Computed values

1. bare TiO2 anatase (101), etch step (*Cl)2(*O)(*OH)TiCl2 → the surface without it + TiCl4(g) (TiCl4 leaving; once the site has reacted with 4 HCl), cell area 1.16 nm²: ωB97M-V//r2SCAN+rVV10 (remark: not checked against measurements) energy change of reaction through to fully separated products 1.86 eV, reaction energy with the products still adsorbed 1.15 eV, product desorption energy 0.71 eV
2. amorphous multicomponent oxide with In, Ga and Zn cations in a mole ratio of 3:1:1, O atom (bonded to 3 In and 1 Ga; 3.77 Å from the defect) at interstitial H (charge +1; as a hydroxyl; nearest metals Zn at 2.4 Å, In at 2.6 Å, Ga at 2.7 Å, In at 3.1 Å and In at 3.1 Å): r2SCAN meta-GGA (remark: such values missed their lab check; a learned potential made the glass) ¹⁷O quadrupole coupling C_Q (eQV_zz/h) 2.72 MHz, quadrupole asymmetry parameter η 0.35
3. amorphous multicomponent oxide with In, Ga and Zn cations in a mole ratio of 2:2:1, O atom (bonded to 3 In and 1 Ga; 2.49 Å from the defect) at interstitial H (charge -1; as a hydroxyl; nearest metals Ga at 2.4 Å, In at 2.6 Å, In at 2.7 Å, In at 3.2 Å and In at 3.2 Å): r2SCAN meta-GGA (remark: such values missed their lab check; a learned potential made the glass; metals trap two of the electrons, and in HSE06 such forms are almost never as stable as charge +1; includes a lasting rearrangement of the glass) ¹⁷O quadrupole coupling C_Q (eQV_zz/h) 1.58 MHz, quadrupole asymmetry parameter η 0.31
4. amorphous multicomponent oxide with In, Ga and Zn cations in a mole ratio of 1:3:6, Ga atom (bonded to 4 O; 3.83 Å from the defect) at interstitial H (charge -1; as a hydroxyl; nearest metals Zn at 2.4 Å, Zn at 2.4 Å, In at 2.6 Å, Zn at 2.7 Å and Zn at 2.7 Å): r2SCAN meta-GGA (remark: such values missed their lab check; a learned potential made the glass; metals trap two of the electrons, and in HSE06 such forms are almost never as stable as charge +1) ⁷¹Ga NMR quadrupolar coupling parameter C_Q 18.4 MHz, quadrupole asymmetry parameter η 0.31
5. gas-phase dissociation InH3(NH3)⁺ (in loosely held pieces) → InH2(NH3)⁺ + H: ωB97M-V//ωB97X-D3(BJ) (remark: not checked against measurements) dissociation energy at 0 K 0.79 eV
6. adsorbate-free Cu(111), surface Cu atom (bonded to 9 Cu, and to Al of the adsorbate; 0.1 Å below the adsorbate-free surface's top heavy atom) beside intact adsorbed AlF3, θ = 1.14 nm⁻²: r2SCAN+rVV10 shortest Cu-Cu bond distance 2.46 Å, longest Cu–Cu bond 2.54 Å, Cu–Al(ads) bond length 2.52 Å
7. Zr2CuSi4 [Cmcm], r2SCAN structure, axes c < a < b: r2SCAN + spin-orbit coupling + Boltzmann transport with a constant mean free path (remark: the same calculation in r2SCAN missed its lab check; a component's sign depends on the scattering that is assumed; so anisotropic that a polycrystal's value can lie far from the mean) normal Hall coefficient at 295 K (low field along a, negative for n-type conduction) 8.61 ×10⁻¹⁰ m³/C, ordinary Hall coefficient for B ∥ b and ωcτ ≪ 1 at 295 K (RH < 0 for electrons) 1.00 ×10⁻¹⁰ m³/C, low-field ordinary RH (295 K, H ∥ c) 11.2 ×10⁻¹⁰ m³/C, direction-averaged ordinary low-field Hall coefficient RH at 295 K (negative for electrons) 6.94 ×10⁻¹⁰ m³/C
8. Al–Ir pair (neutral atoms, isolated), head-on impact, CM-frame energies, lowest electronic state obtained: scalar-relativistic r2SCAN (remark: not checked against measurements; lacks spin-orbit coupling, which matters here) distance of closest approach r0 at E = 1 eV 1.689 Å, distance of closest approach r0 at E = 3 eV 1.626 Å, distance of closest approach r0 at E = 10 eV 1.479 Å, distance of closest approach r0 at E = 30 eV 1.274 Å, distance of closest approach r0 at E = 100 eV 1.024 Å
9. the reaction Al(N(CH3)2)F* → AlF* + N(CH3)2* on Al-terminated γ-TiAl(110): harmonic transition-state theory on rev-vdW-DF2 (remark: this method missed its lab check on barriers) log₁₀ of the forward rate constant kf (s⁻¹) at 200 °C 4.1, log₁₀ of the forward rate constant kf (s⁻¹) at 300 °C 5.7, log₁₀ of the forward rate constant kf (s⁻¹) at 400 °C 6.9, log₁₀(k_−1/s⁻¹), reverse step, per site with θ = 1 for each reacting adsorbate, T = 300 °C 8.9
10. β-Si3N4(0001) with 6.0 NH2 and 6.0 NH per nm², N atom (in C2H7GaN; bonded to 2 H and Ga; accepting 2 H bonds from N, donating an H bond to N) of the adsorbed product of the step N-GaEt2* + NH3 → N-GaEt(NH2)* + C2H6 (earlier: GaEt3 binds at N-H and loses Et as C2H6), coverage 0.67 per nm²: r2SCAN+rVV10 (remark: the product may have lower forms) N-H bond distance 1.02 Å, N-Ga bond distance 1.88 Å, d_min(H···A) for H-bonds accepted from N 1.98 Å, H···N distance of the donated hydrogen bond 1.96 Å, height along the surface normal, measured from the adsorbate-free slab's topmost heavy atom 0.8 Å
11. amorphous Al2O3 slab terminated by 7.2 F per nm², reaction MoF6 → MoF5* + F*, 1.11 nm² supercell, gas pressure 10 Pa: transition-state theory on r2SCAN+rVV10 (remark: this method missed its lab check on sticking probabilities; a lower, reacted state exists; includes a rearrangement of the surface; one patch of a glass that a learned potential made; the product can fall back, so it assumes a further step that takes 1 s; the slab has a lower form) log10 of net reaction events per site per second at 150 °C, disregarding competing reactions 0.1, log10 of net reaction events per site per second at 250 °C, disregarding competing reactions 0.3, log10 of net reaction events per site per second at 350 °C, disregarding competing reactions 0.5, log10 of net reaction events per site per second at 450 °C, disregarding competing reactions 0.5
12. reaction Si(SiH3)F2-SiH3 + OH⁻ (Si-Si cleavage, aqueous, Si cluster model), 3 additional explicit water molecules, 1 M etchant, associative mechanism: ωB97M-V/SMD//B3LYP-D4 (remark: this method missed its lab check) ΔG‡(25 °C, largest rise from reactants or any earlier minimum) 43.4 kJ mol⁻¹, per-bond log10 TST rate (rate in s⁻¹) for 1 M etchant at T = 25 °C 5.2